When W9Re [P4/mmm] is calculated with r2SCAN meta-GGA, the highest vibration at Γ, without the longitudinal shift is 210 cm⁻¹.